Within HLE16, C9H5N (P-1) (at 2 GPa) (remark: doubtful) is found to have an average electron effective mass of 4.66 m_e.

Within r²SCAN, natrochalcite-type RbH3Cu2S2O10 (constrained to the KH3Cu2S2O10 lattice) (remark: doubtful) is found to have an average electron effective mass of 8.86 m_e.

Within mTASK, β-KrF2 (P42/mnm) (at 2 GPa) (remark: doubtful) is found to have an average electron effective mass of 1.53 m_e.

Within TPSS, lithium disulfide (P63/mmc) (+3% isotropic strain within the (0001) plane) is found to have an average electron effective mass of 0.59 m_e.

Within PBEsol, Sr3Ta2O8 (R-3m) (-1% uniaxial strain along [1-100]) (remark: doubtful: the cells may differ in a second way, such as a distortion that only some of them made, so their differences needn't come from the stated change) is found to have an average electron effective mass of 0.43 m_e.

Within rVV10, C4H9Cl2F3O3PSeSb (P21/c) (constrained to the C4H9Cl2F3O3PSSb lattice) (remark: doubtful: two programs disagree under rVV10) is found to have an average electron effective mass of 2.61 m_e.

Within PBEsol, alpha-magnesium sesquicarbide ((001) in-plane biaxial strain of +2%, no out-of-plane cell relaxation) is found to have an average electron effective mass of 0.46 m_e.

Within rMS-RPBEl, K2SI3Br3 (Fmm2) (+1.6% isotropic strain within the (001) plane) is found to have an average electron effective mass of 0.34 m_e.

RbZnInCl6 (P312) was studied in r²SCAN, where its average electron effective mass equals 0.74 m_e.

Ba3Te2O9 (R-3m) was studied in r²SCAN, where its average electron effective mass equals 0.30 m_e.

Within HSE06+D3, C10H14O4Pt (P-1) (-2.4% isotropic strain within the (001) plane) is found to have an average electron effective mass of 2.15 m_e.

Ga2Si2Se7 (C2/m) was studied in HSE06, where its average electron effective mass equals 0.42 m_e.

Within PBEsol, YAgSe2 (C2/m) ((100) in-plane biaxial strain of +3%, no out-of-plane cell relaxation) is found to have an average electron effective mass of 0.18 m_e.

C4H11NO2 (P21/c) (at 4.5 GPa) was studied in LDA, where its average electron effective mass equals 1.30 m_e.

Within r²SCAN+D3(BJ), CAl4Cl6O (R3m) is found to have an average electron effective mass of 1.59 m_e.

Within r²SCAN, Rb2CdGeSe4 (I-4) (+3% [100]/[001] shear strain) is found to have an average electron effective mass of 0.33 m_e.

carbon disulfide (Pnma) was studied in HSE06+D3(BJ) (remark: doubtful), where its average electron effective mass equals 1.39 m_e.

Within PBEsol, Ba5Bi2OS (P4/mmm) is found to have an average electron effective mass of 0.17 m_e.

Within PBEsol, RbPbRhF6 (F-43m) is found to have an average electron effective mass of 0.75 m_e.

Cd6S2Se3Te (Pm) (uniaxial strain ε = +1.6% along [001]) was studied in PBEsol (remark: doubtful: the gap is so narrow that the bands may be inverted), where its average electron effective mass equals 0.06 m_e.

Within PBEsol, Sr2BiAsO2Te3 (Cm) (constrained to the Sr2BiSbO2Te3 lattice) (remark: doubtful) is found to have an average electron effective mass of 0.33 m_e.

C10H8 (P21/c) (at 1.5 GPa) was studied in TASK, where its average electron effective mass equals 3.32 m_e.

Within PBEsol, K2CuCoH6 (P-3m1) is found to have an average electron effective mass of 0.80 m_e.

Within r²SCAN, MgCdZn4Se6 (Cm) (constrained to the MgCdZn4S6 lattice) is found to have an average electron effective mass of 0.16 m_e.